Formula, Symmetry, System, Theory, Remark, Result
Ge4SiTa3, "P-43m, #215", -, vdW-DF, -, volume 25.8 Å³/atom
Ag2Au2Mg3, "C2/m, #12", "point defect Ca_Mg (next to 2 Ag, 6 Au and 6 Mg), 1/12 substitution", HSE06, -, substitution energy 0.23 eV
Ag6Mg8Sn, "R-3, #148", -, r2SCAN, -, energy of formation -0.11 eV/atom
Mg5Cu4Zn, P4/mmm, -, MACE-MPA-0 (machine-learned potential), without LO-TO splitting, top optical phonon 261 cm-1